Calculated properties

| formula | system | method | remark | average back-bond ICOHP to W before surface modification (bonds that stay intact, surface W that receives 3 added O) [eV] | ICOHP_avg,after of retained W–W back bonds for surface W coordinated by 3 added O [eV] |
|---|---|---|---|---|---|
| O-covered W(110) at a coverage of 14.2 O atoms/nm², starting from the clean surface | 0.85 nm² cell | r²SCAN+rVV10 | from a provisional projection | -2.60 | -2.09 |